Mg4N2HF (space group #74) by PET-MAD-S 1.6 (machine-learned potential) (remark: doubtful: the cell and its end members may not have kept one structure) -> energy of mixing from Mg2NF and Mg2NH in the Fd-3m structure 4.546 meV/atom